DFT results

Formula & Symmetry & Functional & Result & measured \\
\hline
chromium vanadate-III & - & r²SCAN+rVV10 & magnetic moment 0.00 μB/atom & - \\
CuAl & P63/mmc & r2SCAN meta-GGA & density 4.86 g/cm³; energy above competing phases 422 meV/atom; cohesive energy 3.56 eV/atom; states at Fermi level 0.28 per eV per atom & CuAl (η, C2/m): density = 5.31 g/cm³ \\
vanadium(II) bromide & P-3m1, No. 164 & HSE06+D3 & largest atomic moment 2.55 μB; magnetisation 0.00 T; lead of parallel spins over the best other order -31 meV per magnetic atom & - \\
BeTaB & P-6m2, No. 187 & DFT (PBE) & bulk modulus 244 GPa & - \\